Computed values

Compound; Symmetry; Case; Functional; Remark; Lowest-formation-energy charge state in the dislocation core, EF at midgap [e]; Thermodynamically stable defect charge state in bulk, midgap Fermi level [e]; (+2/+1) transition level above the bulk valence band maximum for the defect at the dislocation core [eV]; (+1/0) transition level above the bulk valence band maximum for the defect at the dislocation core [eV]; +2/+1 charge-state transition energy in the bulk crystal, away from the dislocation, referenced to the bulk valence band edge [eV]; +1/0 charge-state transition energy in the bulk crystal, away from the dislocation, referenced to the bulk valence band edge [eV]
SiC; P63mc; interstitial Ni at the C core of the Frank partial of vacancy type, 4H polytype, Burgers vector 1/4[0001], line along ⟨11-20⟩, fault plane (0001), lowest core structure found, one defect per 12.3 Å of line; HSE06 on r2SCAN geometries; not checked against measurements; 0.00; 0.00; 0.81; 1.52; 0.38; 0.70